Simulation summary

InGa2P3 [I-4m2], -3.6% uniaxial strain along [100] by DFT-r2SCAN → average electron effective mass 0.20 m₀
beryllium sulfate [#216] by DFT (LDA) → average electron effective mass 0.71 m₀
cubic HfO2 [Fm-3m] by DFT-PBE → average electron effective mass 0.84 m₀
Zn2Mg3O5 [#166] by DFT-PBEsol → average electron effective mass 0.30 m₀
ZnCdTe2 [#160], under biaxial strain of -3.6% in the (0001) plane, other dimensions fixed by PBE+D3 → average electron effective mass 0.08 m₀
TiHfPb2O6 [#99], -1.5% (100) biaxial strain by DFT-r2SCAN → average electron effective mass 0.55 m₀
magnesium niobate [#136] by DFT-PBEsol (remark: doubtful: the k-points may have missed a band edge, or a crossing of bands) → average electron effective mass 1.63 m₀
TlMgH3 [#221] by DFT-PBE → average electron effective mass 0.25 m₀
AlGaO3 [#4], under uniaxial strain of +1.5% in the [100] direction by DFT-PBE → average electron effective mass 0.41 m₀
BST50 [#99], under biaxial strain of +3% in the (001) plane, other dimensions fixed by DFT-PBEsol → average electron effective mass 0.62 m₀
aluminum niobate [#65], under biaxial strain of +2% in the (001) plane, other dimensions fixed by rSCAN → average electron effective mass 0.88 m₀
TiSnPb2O6 [#123] by DFT-PBE (remark: doubtful) → average electron effective mass 0.73 m₀